First-principles data

One N2 molecule in non-crystalline WO3 (at the bottleneck in one periodic cell, closest contact 3.00 Å between N of the gas and O of the glass, opening centred 2.89 Å from the nearest atom of the undisturbed structure) was studied in r2SCAN+rVV10 (remark: not checked against measurements; a learned potential made the glass; its cells are open ones, with large voids; what the saddle joins is unconfirmed; a lower path may be missing; counted from a lower form of the glass; the top is approximate, as no saddle converged), where its diffusion activation energy ED (maximum along the most favourable pathway through the glass, measured from the most stable site) equals 0.18 eV.